DFT results

With r²SCAN on r²SCAN+rVV10 geometries, we obtain for a C atom (bonded to H, 2 C and Ru; one of 4 alike) of intact adsorbed tricarbonyl(1,3-cyclohexadiene)ruthenium on hydroxylated monoclinic HfO2(-111) surface (2.3 terminal OH/nm², 2.3 bridging OH/nm²) (adsorbate coverage of 0.76 per nm²) a Bader charge on C in the ground state of -0.15 e, a Bader charge on core-ionised C, counting the hole's positive charge of -1.14 e, a core-hole-induced increase in the adsorbate's Bader electron count (overestimates CT) of 0.07 and a peak-to-peak variation of the initial-state carbon 1s shift among like atoms of 0.40 eV. With r²SCAN on r²SCAN+rVV10 geometries, we obtain for a surface C atom (bonded to 3 H, and to O of the adsorbate; 1.4 Å above the adsorbate-free surface's top heavy atom) beside reacted O3 (turned into CH3O3 (with CH3 from the slab, on Si)) on α-cristobalite SiO2(101) surface with 4.9 Si-CH3 groups per nm² (adsorbate coverage of 0.61 per nm²) (remark: other products may be lower) a Bader charge on C in the ground state of 0.44 e and a Bader charge on core-ionised C, counting the hole's positive charge of -0.60 e. Calculations on the C_Si-P_Si complex in beta-silicon nitride (charge +1, atom: C with 3 N at 1.38 to 1.41 Å, part of the defect) with r²SCAN yield a ground-state Bader charge of C of 1.56 e. Calculations on a C atom (bonded to O and Co; C-O 1.15 Å, C-Co 1.73 Å) of intact adsorbed CoCp(CO)2 on amorphous Al2O3 with 7.2 F per nm² (coverage 0.90 per nm²) with r²SCAN on r²SCAN+rVV10 geometries (remark: one small patch, and a learned potential made the glass; the surface is metastable, as it has a lower form; a bond of the surface opens) yield a Bader charge on C in the ground state of 0.98 e, a Bader charge on core-ionised C, counting the hole's positive charge of 0.40 e and a core-hole-induced increase in the adsorbate's Bader electron count (overestimates CT) of 0.06. With r²SCAN on r²SCAN+rVV10 geometries, we obtain for a C atom (in C2H6N; bonded to 3 H and N; one of 2 alike) of reacted Sn(NMe2)4 (split into C6H18N3Sn (on Si) and C2H6N (on Si)) on dimerized Si(100) (2×1) with a monolayer of H, one on each dimer atom (adsorbate coverage of 0.85 per nm²) (remark: other products may be lower) a Bader charge on C in the ground state of 0.35 e, a Bader charge on core-ionised C, counting the hole's positive charge of -0.80 e and a core-hole-induced increase in the adsorbate's Bader electron count (overestimates CT) of 0.17. Calculations on a C atom (in C2CoNO3; bonded to O and Co; one of 2 alike) of reacted Co(CO)3(NO) (split into C2CoNO3 (on Co and Si) and CO (on Co)) on bare CoSi2(111), ending in a Si-Co-Si trilayer (coverage 0.91 per nm²) with r²SCAN on r²SCAN+rVV10 geometries (remark: other products may be lower) yield a Bader charge on C in the ground state of 0.98 e, a Bader charge on core-ionised C, counting the hole's positive charge of 0.34 e and a core-hole-induced increase in the adsorbate's Bader electron count (overestimates CT) of 0.85. Calculations on a C atom (in C2F3O2; bonded to 2 O and C) of the adsorbed product of the step OH* + CF3COOH → O2CCF3* + H2O on hydroxylated MgO(111) surface with 13.1 bridging OH groups per nm² (adsorbate coverage of 1.09 per nm²) with r²SCAN on r²SCAN+rVV10 geometries (remark: the product may have lower forms; less sure, as electrons probably drifted into a level that the hole pulls down) yield a Bader charge on core-ionised C, counting the hole's positive charge of 0.56 e and a core-hole-induced increase in the adsorbate's Bader electron count (overestimates CT) of 0.42. Calculations on a C atom (bonded to N and 3 C) of gaseous (tert-butylimido)tris(diethylamido)niobium (Nb(NtBu)(NEt2)3) (isolated molecule) with r²SCAN on r²SCAN+rVV10 geometries yield a Bader charge on C in the ground state of 0.51 e and a Bader charge on core-ionised C, counting the hole's positive charge of -0.64 e. With r²SCAN on r²SCAN+rVV10 geometries, we obtain for a C atom (in C8H24N4Ta; bonded to 3 H and N; one of 8 alike) of the adsorbed product of the step Ta(NMe2)5 → Ta(NMe2)4* + NMe2* on bare Ru(0001) slab (adsorbate coverage of 0.99 per nm²) (remark: the product may have lower forms) a Bader charge on C in the ground state of 0.25 e, a Bader charge on core-ionised C, counting the hole's positive charge of -0.81 e, a core-hole-induced increase in the adsorbate's Bader electron count (overestimates CT) of 0.67 and a peak-to-peak variation of the initial-state carbon 1s shift among like atoms of 0.49 eV. With r²SCAN on r²SCAN+rVV10 geometries, we obtain for a C atom (in CO; bonded to O, and to Cu of the surface) of reacted Cr(CO)6 (split into C5CrO5 (on Cu) and CO (on Cu)) on bare Cu(111) slab (adsorbate coverage of 1.14 per nm²) (remark: other products may be lower) a Bader charge on C in the ground state of 0.98 e, a Bader charge on core-ionised C, counting the hole's positive charge of 0.31 e and a core-hole-induced increase in the adsorbate's Bader electron count (overestimates CT) of 1.12. With r²SCAN on r²SCAN+rVV10 geometries, we obtain for a C atom (in C2H5; bonded to 2 H and C, and to Ir of the surface) of reacted ZnEt2 (split into C2H5Zn (on Ir) and C2H5 (on Ir)) on O-covered Ir(111) (0.25 ML, fcc sites, 2×2) (adsorbate coverage of 0.98 per nm²) (remark: other products may be lower) a Bader charge on C in the ground state of -0.15 e, a Bader charge on core-ionised C, counting the hole's positive charge of -1.08 e and a core-hole-induced increase in the adsorbate's Bader electron count (overestimates CT) of 0.76. Calculations on a C atom (bonded to H and 2 C; one of 3 alike) of intact adsorbed pyridine on amorphous InGaZnO4 with a surface OH density of 6.9 nm⁻² (adsorbate coverage of 0.86 per nm²) with r²SCAN on r²SCAN+rVV10 geometries (remark: one small patch, and a learned potential made the glass; the surface is metastable, as it has a lower form; a bond of the surface opens) yield a Bader charge on C in the ground state of 0.01 e, a Bader charge on core-ionised C, counting the hole's positive charge of -1.20 e, a core-hole-induced increase in the adsorbate's Bader electron count (overestimates CT) of 0.15 and a peak-to-peak variation of the initial-state carbon 1s shift among like atoms of 0.31 eV. With r²SCAN on r²SCAN+rVV10 geometries, we obtain for a C atom (in C4H10N; bonded to 2 H, N and C; one of 2 alike) of reacted Ta(NtBu)(NEt2)3 (split into C12H29N3Ta (on Si and Ti) and C4H10N (on Si and Ti)) on clean C54-TiSi2(001) slab (adsorbate coverage of 0.64 per nm²) (remark: the thin slab distorts; the surface is metastable, as it has a lower form; other products may be lower) a Bader charge on C in the ground state of 0.33 e, a Bader charge on core-ionised C, counting the hole's positive charge of -0.76 e and a core-hole-induced increase in the adsorbate's Bader electron count (overestimates CT) of 0.51. Calculations on Ta_Si in 4H-silicon carbide (4H polytype, charge +1, on the Si site with 4 C at 1.88 to 1.89 Å, atom: C with 4 Si at 1.90 to 1.92 Å, 3.1 Å from the defect) with r²SCAN yield a ground-state Bader charge of C of -2.72 e and a defect-induced change in the Bader charge on carbon of 0.01 e. With r²SCAN on r²SCAN+rVV10 geometries, we obtain for a C atom (bonded to 3 H and C; C-C 1.53 Å; one of 2 alike) of intact adsorbed GaEt3 on pristine RuAl (110) facet (adsorbate coverage of 1.00 per nm²) (remark: partly dissociated, with a bond stretched by over 18%; at best metastable, as a reacted form is lower) a Bader charge on C in the ground state of 0.07 e, a Bader charge on core-ionised C, counting the hole's positive charge of -1.08 e, a core-hole-induced increase in the adsorbate's Bader electron count (overestimates CT) of 0.52 and a peak-to-peak variation of the initial-state carbon 1s shift among like atoms of 0.27 eV. Calculations on a C atom (in C6H15O3Si; bonded to 3 H and C; one of 3 alike) of reacted Si(OEt)4 (split into C6H15O3Si (on Mo and O) and C2H5O (on Mo)) on Mo(110), with half a layer of O in threefold hollows (2×1) (coverage 0.89 per nm²) with r²SCAN on r²SCAN+rVV10 geometries (remark: other products may be lower; the hole is probably overscreened in this small cell; a charge-transfer final state, so the main line may lie higher) yield a Bader charge on core-ionised C, counting the hole's positive charge of -1.14 e and a core-hole-induced increase in the adsorbate's Bader electron count (overestimates CT) of 0.42. Calculations on a C atom (bonded to O and 2 C) of intact adsorbed acetylacetone (enol) on pristine TiN (100) facet (adsorbate coverage of 0.86 per nm²) with r²SCAN on r²SCAN+rVV10 geometries yield a Bader charge on C in the ground state of 0.49 e, a Bader charge on core-ionised C, counting the hole's positive charge of -0.60 e and a core-hole-induced increase in the adsorbate's Bader electron count (overestimates CT) of 0.66. Calculations on a single C atom inserted into amorphous TaN (in one cell, at the most stable site, with nearby atoms Ta 2.15, Ta 2.17, Ta 2.18, Ta 2.20, Ta 2.22, Ta 2.35 Å away) with r²SCAN (remark: a learned potential made the glass) yield a net Bader charge of the carbon atom of -1.86 e, a partial atomic volume Ω_C (rough estimate) of 6.2 Å3 and a max. host atom displacement (N moves most) of 0.26 Å.